{"compound": "ScBiSb₂Se₆", "space_group": "Cm", "system": "free-standing 2D crystal, 1-layer", "method": "SG4", "CBM effective mass [m_e]": 0.19}